DFT results

With r²SCAN, we obtain for As$_3$Li$_4$Mo (space group C2/m) a formation energy per atom of -0.57 eV per atom.